We ran PBEsol on HSE06 geometries on a defect pair of magnesium on the silicon site and magnesium on the silicon site in 4H-SiC (4H polytype, charge 0, spin 2, on the hexagonal site of Si and the quasi-cubic site of Si, about C1 symmetry, nucleus: C with 2 Si at 1.81 to 1.82 Å and 2 Mg at 2.06 to 2.09 Å, with the most spin) (remark: a state with opposed spins is lower; the ground state is unsure) and found that its isotropic ¹³C hyperfine coupling constant is 9.10 MHz, its dipolar ¹³C hyperfine coupling constant T (A∥ = a<sub>iso</sub> + 2T) is 8.77 MHz and its N↑ − N↓ in the atom's Voronoi cell is 0.578 electrons.

When the reaction F* + H* → HF (ligand's removal by adsorbed hydrogen; following HF → F* + H*) on adsorbate-free Co(0001) (A = 0.84 nm² per surface cell) is calculated with r2SCAN+rVV10, the R(H-F) in the transition-state geometry, new bond is 1.34 angstrom, the TS bond length r(H–Co), shortest of 3 bonds broken in the reaction is 1.86 angstrom, the TS bond length r(H–Co), longest of 3 bonds broken in the reaction is 1.87 angstrom, the TS bond length r(F–Co), shortest of 3 bonds broken in the reaction is 2.00 angstrom, the TS bond length r(F–Co), longest of 3 bonds broken in the reaction is 3.53 angstrom and the lower bound on the TS imaginary frequency is 1051 cm⁻¹.

We ran HSE06 hybrid DFT on Ir on Al's site in α-Al2O3 (space group R-3c) (charge -2, spin 1, about C3 symmetry, nucleus: O with 3 Al at 1.78 to 1.91 Å and 1 Ir at 2.32 Å, 2.32 Å from the atom with the most spin, mean of 3 alike) (remark: this charge is never the stable one) and found that its p-orbital spin population in the atom's PAW sphere is 0.053 electrons.

We ran HSE06 on r2SCAN geometries on an O atom (of a hydroxyl; neighbours Ga at 1.90 Å (which has 4 O), In at 2.27 Å (6 O), In at 2.60 Å (6 O); H at 0.973 Å; 0.97 Å from the defect) at interstitial H (charge -1; as a hydroxyl; nearest metals Ga at 2.5 Å, In at 2.7 Å, In at 3.0 Å, Ga at 3.1 Å and Zn at 3.1 Å) in non-crystalline In–Ga–Zn oxide with [In]:[Ga]:[Zn] = 1:2:1 (remark: such values missed their lab check; a learned potential made the glass; it may ionize in a larger cell; metals trap two of the electrons, and in HSE06 such forms are almost never as stable as charge +1) and found that its ¹⁷O NMR quadrupolar coupling parameter C_Q is -6.38 MHz and its EFG asymmetry parameter η is 0.76.

When wurtzite Zn0.67Mg0.33O with Si on 2.08% of the cation sites and compensating vacancies on 2.08% of the cation sites (stress-free, one quasi-random Zn30Mg16SiO48 cell) is calculated with HSE06 hybrid DFT (remark: the same calculation in r2SCAN+rVV10 missed its lab check), the ε<sub>xx</sub>^∞ (x ⊥ c) is 3.28 and the extraordinary component of the high-frequency dielectric tensor, E ∥ c is 3.34.

When SiH3CH3 adsorbed on Ni/Si-terminated NiSi(111) precovered with 0.6 iPr-dad per nm² (1.54 nm² cell, iPr-dad: 1,4-diisopropyl-1,4-diazabutadiene) is calculated with rev-vdW-DF2 (remark: an adsorbed state may be short-lived), the Bader charge on the adsorbate (net) is -0.03 e, the ΔWF on adsorption is -0.04 eV and the highest harmonic wavenumber of the adsorbate is 3014 cm⁻¹.

When one impact of a neutral 25 eV Ar atom on amorphous SiO<sub>2</sub> functionalized with 2.1 trimethylsilyloxy and 2.1 OH groups per nm² (normal incidence, impact parameters 1.65 Å to H (1.5 Å above the surface) and 0.92 Å to O (1.2 Å below), slab at 0 K, depth measured from the topmost host atom, positive inward) is calculated with r2SCAN molecular dynamics (remark: the total energy wasn't well conserved; one trajectory, not a mean; a learned potential made the glass), the increase in potential energy at t = 1.2 fs is -0.02 eV, the increase in potential energy at t = 7.1 fs is 0.02 eV, the increase in potential energy at t = 13 fs is 0.29 eV, the increase in potential energy at t = 19 fs is 0.90 eV, the increase in potential energy at t = 25 fs is 1.35 eV and the increase in potential energy at t = 31.1 fs is 2.22 eV.

When an O atom (bonded to 2 Ga and 1 Zn; 2.52 Å from the defect) at an O vacancy holding two H (charge +2; as one H on metal and a hydroxyl; the missing O was bonded to 3 Ga and 1 Zn; nearest metals Ga at 1.8 Å, Ga at 2.0 Å, Ga at 2.4 Å, Zn at 2.7 Å and Ga at 3.5 Å) in non-crystalline In–Ga–Zn oxide with [In]:[Ga]:[Zn] = 1:4:1 is calculated with LAK on r2SCAN geometries (remark: such values missed their lab check; a learned potential made the glass), the ¹⁷O NMR quadrupolar coupling parameter C_Q is 5.88 MHz.

When a Ga atom (bonded to 5 O at 1.84 to 1.99 Å) in a-InGaO (In:Ga = 1:5) (non-defective cell, melt-quench realization 7) is calculated with r2SCAN with semicore states (remark: such values missed their lab check; a learned potential made the glass), the ⁷¹Ga C_Q is -11.9 MHz.

When a single Ti adatom on Au(111) under 3% of biaxial compression is calculated with transition-state theory on RPBE with r2SCAN+rVV10's prefactor (remark: not checked against measurements; the search for paths was incomplete; a lower site may have been missed; the adatom is metastable, as it's lower once it enters or rearranges the surface; the prefactor is assumed, and may be tenfold off), the adatom-surface atom exchange rate per path at 25 °C is 2.5e+09 s⁻¹, the adatom-surface atom exchange rate per path at 100 °C is 1e+10 s⁻¹, the adatom-surface atom exchange rate per path at 250 °C is 5.1e+10 s⁻¹ and the adatom-surface atom exchange rate per path at 400 °C is 1.2e+11 s⁻¹.

When iron on the zirconium site in hafnium zirconium oxide (HfZrO<sub>4</sub>) (space group P-1, #2) (ordered alloy) is calculated with r2SCAN meta-GGA, the number of unpaired electrons per defect of charge +1 is 3, the number of unpaired electrons per defect of charge 0 is 4, the number of unpaired electrons per defect of charge -1 is 5 and the number of unpaired electrons per defect of charge -2 is 4.

When H interstitial in an amorphous In-Ge mixed oxide (In:Ge = 5:1 by moles of metal) (in charge state -1, bonded as H–O(In)3 with O–In distances 2.16, 2.37, 2.48 Å, next O 2.23 Å from H) is calculated with r2SCAN meta-GGA (remark: a learned potential made the glass; this method's wavenumbers just missed their lab check), the harmonic ν(O-H) is 3545 cm⁻¹, the O–H bond length is 0.978 angstrom and the q<sub>Bader</sub>(H) is 0.59 e.

We ran r2SCAN on r2SCAN+rVV10 geometries on an In atom (in CH3In; bonded to C, and to 4 Cu of the surface) of reacted InMe3 (split into CH3In (on Cu) and 2 × CH3 (on Cu)) on bare Cu(100) (coverage 0.99 per nm²) (remark: other products may be lower) and found that its Bader charge on In in the ground state is 0.73 e, its atoms-in-molecules (AIM) charge on In with the core vacancy present and its charge counted is 0.68 e and its core-hole-induced increase in the adsorbate's Bader electron count (overestimates CT) is 1.04.

We ran GGA-PBEsol on Ti at the Σ9 symmetric tilt grain boundary with [1-10] tilt axis and (114) habit plane in fcc Rh (one solute per 1.23 nm² of boundary area) (remark: only its sign in r2SCAN was checked against measurements; the fracture surfaces are metastable) and found that its Rice-Wang strengthening energy per solute atom (positive = strengthening, negative = embrittling), solute in its most stable site on either fracture surface is -0.23 eV.

We ran r2SCAN meta-GGA on substitutional F on the O site in amorphous In-Zn-O (In:Zn = 1:1) (parent site O, CN = 3: Zn (1.95 Å), In (2.05 Å), In (2.11 Å)) (remark: a learned potential made the glass; not checked against measurements; one site in one model; includes a lasting rearrangement of the glass) and found that its Fermi level, counted upwards from the conduction band minimum, at which the ion takes two electrons and parts into a neutral O vacancy and a distant ion (charge +1) is 0.94 eV.

When carbon on the oxygen site in polar orthorhombic HfO<sub>2</sub> (space group Pca2<sub>1</sub>, #29) (4-coordinate O site, mean O–Hf bond length 2.18 Å, spin-only moments 1 μB (charge -1) and 0 μB (charge -2)) is calculated with HSE06 hybrid DFT (remark: such energies were too low in their lab check), the classical (Franck-Condon) emission energy for radiative electron capture at charge -1 is 1.90 eV, the vertical optical transition energy for electron ionization at q = -2 is 4.03 eV, the vertical optical emission energy, defect to valence band, charge -2 before capture is 2.05 eV and the E<sub>abs</sub> for hole photoemission to the valence band from q = -1 (vertical) is 4.18 eV.